Simulation summary

PET-OMAD-S (machine-learned potential) predicts that AgAlSe3Zn (P1, No. 1) has a shear modulus (Hill average) of 21.15 GPa, a Young's modulus (Hill average) of 56.74 GPa, a Poisson's ratio (Hill average) of 0.342, a longitudinal speed of sound in a polycrystal of 4.136 km/s, a transverse speed of sound in a polycrystal of 2.029 km/s and an elastic Debye temperature of 236.7 K.
PET-OMAD-S (machine-learned potential) gives Al2Au3GaTi3Zn3 (P-1, No. 2) a shear modulus (Hill average) of 50.66 GPa, a Young's modulus (Hill average) of 133.8 GPa, a highest zone-centre vibration of the computed cell of 330.8 cm⁻¹, an energy of mixing from TiAuZnGa and TiAuZnAl in the Pmmm structure of 0.861 meV/atom, a Poisson's ratio (Hill average) of 0.321 and a longitudinal speed of sound in a polycrystal of 4.490 km/s.
r2SCAN gives PbSe2Sn3Te2 (Cmmm, No. 65) a shear modulus (Hill average) of 29.07 GPa, a Young's modulus (Hill average) of 72.23 GPa, a highest zone-centre vibration of the computed cell of 133.8 cm⁻¹, a Poisson's ratio (Hill average) of 0.242, a longitudinal speed of sound in a polycrystal of 3.591 km/s and a transverse speed of sound in a polycrystal of 2.094 km/s.
PET-OMAD-S (machine-learned potential) predicts that Al3Au2Hf3Ir (P-62m, No. 189) has a shear modulus (Hill average) of 62.56 GPa, a Young's modulus (Hill average) of 164.3 GPa, an elastic constant C11 of 214.3 GPa, an elastic constant C12 of 92.58 GPa, an elastic constant C13 of 126.0 GPa and an elastic constant C33 of 204.0 GPa.
PET-OMat-S+D3(BJ) (machine-learned potential) predicts that LaLi2NaP2 (P-3m1, No. 164) has a shear modulus (Hill average) of 48.00 GPa, a Young's modulus (Hill average) of 112.7 GPa, an elastic constant C11 of 128.5 GPa, an elastic constant C12 of 25.32 GPa, an elastic constant C13 of 28.53 GPa and an elastic constant C33 of 98.96 GPa.
PBEsol gives Bi8Eu3Mg4Sr (Amm2, No. 38) a shear modulus (Hill average) of 22.96 GPa, a Young's modulus (Hill average) of 57.11 GPa, a highest zone-centre vibration of the computed cell of 258.9 cm⁻¹, a largest spin moment on one atom of 6.834 μB, an energy of mixing from EuMgBi2 and SrMgBi2 in the I4/mmm structure of 2.034 meV/atom and a Poisson's ratio (Hill average) of 0.243.
PET-OMat-S (machine-learned potential) gives Al3Ga2Mg3Pd (P-62m, No. 189) a shear modulus (Hill average) of 20.91 GPa, a Young's modulus (Hill average) of 56.86 GPa, an elastic constant C11 of 96.03 GPa, an elastic constant C12 of 49.54 GPa, an elastic constant C13 of 59.60 GPa and an elastic constant C33 of 77.66 GPa.
PET-OMAD-S (machine-learned potential) gives Nb4O15Sr5 (P-3m1, No. 164) a shear modulus (Hill average) of 51.66 GPa, a Young's modulus (Hill average) of 136.1 GPa, an elastic constant C11 of 233.6 GPa, an elastic constant C12 of 84.37 GPa, an elastic constant C13 of 76.43 GPa and an elastic constant C33 of 185.2 GPa.